Computed values

compound & functional & remark & result \\
\hline
monoclinic Al2O3(100) grown on NdScO3(101) & r2SCAN+rVV10 & - & interface separation energy 1.70 J/m2; closest atomic contact across the interface 1.88 Å; interface dipole (ID) 1.35 eV \\
RhSi(100) grown on LaP(100) & r2SCAN+rVV10 & this method failed a lab check: work of separation & interface separation energy 1.53 J/m2 \\